Simulation summary

## Zn2Si2AsP3 (C2)
HSE06 results
calculated bandgap: 1.90 eV

## orthorhombic AlYN₂ (Pna2₁, no. 33)
HSE06 results
calculated minimum vertical gap between the valence and conduction bands: 3.61 eV
calculated E_g (with SOC): 3.53 eV
theoretical density: 4.38 g/cm^3
E_hull (compound itself excluded from the hull): 181 meV atom⁻¹

## orthorhombic TaTl₃Se₂S₂ (Fmm2, no. 42), (010) facet
HSE06, as a correction to r2SCAN+rVV10 results
IP (HSE06): 5.16 eV
EA (HSE06, most stable surface): 2.77 eV

## orthorhombic V₂Li₂Si₂O₉ (Pbcn, no. 60)
r2SCAN+U results
remark: the magnetic order is undecided
max. atomic moment: 0.82 Bohr magnetons
μ_0M_s: 0.15 T
energy by which FM order is favored over the best competing order: 0.0 meV per magnetic atom

## monoclinic Cu₆Ni₅ (C2/m, no. 12)
r2SCAN results
elastic shear modulus: 75 GPa
E-modulus: 198 GPa

## hexagonal Cd₄CaO₅ (P6̄m2, no. 187)
r2SCAN results
incompressibility: 113 GPa

## triclinic WSb₃C₈N₈H₂₀F₂₄ (P1, no. 1)
r2SCAN+rVV10 results
average volume per atom: 10.5 Å³/atom

## Li5ReN4 (Pmmn)
r2SCAN+rVV10 results
elastic shear modulus: 50 GPa
E-modulus: 124 GPa

## monoclinic Mg₃SeS₂ (Cc, no. 9)
r2SCAN results
stabilisation energy of the self-trapped hole relative to the delocalised hole: 0.31 eV
self-trapped hole level depth: 0.90 eV

## In4Se3S (P63/mmc)
a fit to the RPA's screening (on r2SCAN's bands) results
range-separation parameter of the model dielectric function: 1.17 Å⁻¹

## tetragonal Fe₂LaGe₂ (I4/mmm, no. 139)
r2SCAN results
magnetic moment: 1.09 Bohr magnetons per atom

## Ge4Te3S (P2/c)
r2SCANh results
heat of formation: -0.02 eV atom⁻¹

## monoclinic AlLiTeSe (Cc, no. 9)
HSE06+D3 results
average volume per atom: 24.8 Å³/atom

## trigonal Bi₄As₂S₃ (P3̄m1, no. 164), point defect Siᵢ
the study of a defect (r2SCAN+rVV10, against HSE06's band edges) results
defect formation energy for a midgap Fermi level, minimized over the allowed atomic chemical potentials: -1.01 eV
formation energy of the interstitial with the Fermi level at midgap, referenced to the pure element: -1.76 eV

## orthorhombic VSn₃Ag₈Te₄S₈ (Fmm2, no. 42)
r2SCAN+rVV10 results
magnetic moment: 0.00 Bohr magnetons per atom

## tetragonal Rh₃Fe (I4/mmm, no. 139)
r2SCAN results
incompressibility: 244 GPa

## Ir3Zn (Imm2)
PBEsol results
incompressibility: 308 GPa

## orthorhombic Hf₃Se (Cmcm, no. 63)
r2SCAN+rVV10 results
heat of formation: -0.67 eV atom⁻¹

## trigonal Al₂Ni₄Li₃ (P3̄m1, no. 164)
r2SCAN results
incompressibility: 102 GPa

## orthorhombic Zr₃MgO (Cmcm, no. 63)
r2SCAN results
magnetic moment: 0.00 Bohr magnetons per atom

## orthorhombic RuMgGe (Pnma, no. 62)
r2SCAN+rVV10 results
magnetic moment: 0.00 Bohr magnetons per atom

## tetragonal Cu₂SeBr (I4̄2d, no. 122), (111) facet
r2SCAN+rVV10 results
surface energy: 0.43 J m⁻²

## orthorhombic In₃HfMg₂ (Cmmm, no. 65)
r2SCAN results
heat of formation: -0.19 eV atom⁻¹

## orthorhombic IrNiEr (Imma, no. 74), (211) facet, no spin
r2SCAN results
surface energy: 1.95 J m⁻²

## one-dimensional long-period superstructure Cu₃Pd (P4/mmm, no. 123)
r2SCAN results
magnetic moment: 0.00 Bohr magnetons per atom

## tetragonal Bi₃SnZnLa₂ (P4̄m2, no. 115), (001) facet
r2SCAN+rVV10 results
surface energy: 0.80 J m⁻²

## tetragonal InHgCuTe₃ (I4̄2d, no. 122)
r2SCAN results
incompressibility: 46 GPa

## monoclinic BiTl₂SbTe₄ (P2/m, no. 10), point defect Va_Te⁰
r2SCAN+rVV10 results
M_tot(with vacancy) − M_tot(pristine): 0.00 Bohr magnetons

## orthorhombic AlSiCN (Pmn2₁, no. 31), (010) facet
r2SCAN+rVV10 results
remark: from the mean of two faces 0.8 eV apart
ionization energy (IE) calculated with a semilocal XC functional: 5.73 eV
CBM depth below vacuum (semi-local functional): 2.23 eV

## orthorhombic Al₄Pd₄Er₃ (Immm, no. 71)
r2SCAN results
theoretical density: 8.38 g/cm^3
E_hull (compound itself excluded from the hull): 32 meV atom⁻¹
DOS at the Fermi level: 0.63 per eV per atom

## hexagonal TaNaO₂ (P6₃/mmc, no. 194)
r2SCAN results
calculated bandgap: 1.83 eV

## triclinic ordered Sn₀.₈₇₅Si₀.₁₂₅O₅S (P1̄, no. 2)
r2SCANh results
average volume per atom: 12.6 Å³/atom